Rb₂Ce₃S₆ in C2/m; r²SCAN+rVV10; states at the Fermi level per eV per atom of its element (Ce 5d) 0.011; states at the Fermi level per eV per atom of its element (Ce 4f) 4.58; states at the Fermi level per eV per atom of its element (S 3p) 0.005
Y₂Ir₄GaSi₃ in P4̄m2; DFT (r2SCAN); states at the Fermi level per eV per atom of its element (Y 4d) 0.74; states at the Fermi level per eV per atom of its element (Ir 5d) 0.43; states at the Fermi level per eV per atom of its element (Ga 4s) 0.032; states at the Fermi level per eV per atom of its element (Ga 4p) 0.47; states at the Fermi level per eV per atom of its element (Si 3p) 0.37